When the (110) facet of PuRu (Pm$\bar{3}$m) (4.7 Å slab) is calculated with GGA-PBEsol (remark: doubtful), the mean distance to the nearest neighbour is 2.703 Å, the distance between the film's outermost nuclei is 2.572 Å and the shortest distance between two atoms is 2.703 Å.
We ran r²SCAN on the (100) facet of Mg$_2$Cd$_3$Te$_5$ (C2) (5.1 Å slab) and found that its mean distance to the nearest neighbour is 2.724 Å, its distance between the film's outermost nuclei is 4.152 Å and its shortest distance between two atoms is 2.678 Å.
When the (11$\bar{2}$0) facet of CoPdNi$_2$ (R3m) (3.8 Å slab) is calculated with GGA-PBEsol, the mean distance to the nearest neighbour is 2.355 Å, the distance between the film's outermost nuclei is 2.739 Å and the shortest distance between two atoms is 2.155 Å.
When the (110) facet of Fr$_4$TlBr$_5$ (I4) (16.0 Å slab) is calculated with r²SCAN, the mean distance to the nearest neighbour is 3.461 Å, the distance between the film's outermost nuclei is 14.47 Å and the shortest distance between two atoms is 3.200 Å.
When the (311) facet of fluorite-type PtIn$_2$ (5.8 Å slab) is calculated with r²SCAN, the mean distance to the nearest neighbour is 2.673 Å, the distance between the film's outermost nuclei is 4.684 Å and the shortest distance between two atoms is 2.625 Å.
When the (10-10) surface of Mg5Y (R32) (4.8 Å film) is calculated with GGA-PBEsol, the mean distance to the nearest neighbour is 3.031 Å, the distance between the film's outermost nuclei is 4.786 Å and the shortest distance between two atoms is 2.969 Å.
When the (001) facet of TbNiAl$_2$ (Cmcm) (10.3 Å slab) is calculated with GGA-PBEsol, the mean distance to the nearest neighbour is 2.518 Å, the distance between the film's outermost nuclei is 9.301 Å and the shortest distance between two atoms is 2.413 Å.
We ran HSE on the (100) surface of Sc5Ga2N7 (C2/m) (9.8 Å film) and found that its mean distance to the nearest neighbour is 2.046 Å, its distance between the film's outermost nuclei is 10.10 Å and its shortest distance between two atoms is 1.948 Å.
When the (10$\bar{1}$0) facet of Hf$_2$AsP (R$\bar{3}$m) (5.3 Å slab) is calculated with GGA-PBEsol, the mean distance to the nearest neighbour is 2.526 Å, the distance between the film's outermost nuclei is 4.465 Å and the shortest distance between two atoms is 2.385 Å.
We ran r²SCAN on the (11$\bar{2}$0) facet of BaNiGe$_2$ (R$\bar{3}$m) (8.1 Å slab) and found that its mean distance to the nearest neighbour is 2.640 Å, its distance between the film's outermost nuclei is 6.749 Å and its shortest distance between two atoms is 2.379 Å.
When the (010) facet of Nb$_3$Pd (Cmmm) (8.7 Å slab) is calculated with r²SCAN, the mean distance to the nearest neighbour is 2.737 Å, the distance between the film's outermost nuclei is 6.611 Å and the shortest distance between two atoms is 2.724 Å.
When the (110) surface of Ca3Zn2Ge4 (C2/m) (11.7 Å film) is calculated with r²SCAN, the mean distance to the nearest neighbour is 2.685 Å, the distance between the film's outermost nuclei is 10.70 Å and the shortest distance between two atoms is 2.494 Å.
When the (001) surface of Nb10Mo (C2/m) (12.3 Å film) is calculated with r²SCAN, the mean distance to the nearest neighbour is 2.712 Å, the distance between the film's outermost nuclei is 11.15 Å and the shortest distance between two atoms is 2.528 Å.
We ran GGA-PBEsol on a (11-20) film of BaSrCu$_2$Si$_2$ (t ≈ 8 Å, outermost Ba atoms replaced with La) and found that its mean distance to the nearest neighbour is 2.579 Å, its height between the outermost atoms is 6.253 Å and its distance from a replaced site to the nearest atom of the rest of the film is 3.088 Å.
We ran r²SCAN on the (110) facet of Y$_2$PdGa (Fm$\bar{3}$m) (9.9 Å slab) and found that its mean distance to the nearest neighbour is 2.854 Å, its distance between the film's outermost nuclei is 7.714 Å and its shortest distance between two atoms is 2.799 Å.
When the (001) facet of Au$_2$Ag$_3$ (Immm) (14.3 Å slab) is calculated with r²SCAN, the mean distance to the nearest neighbour is 2.853 Å, the distance between the film's outermost nuclei is 12.88 Å and the shortest distance between two atoms is 2.824 Å.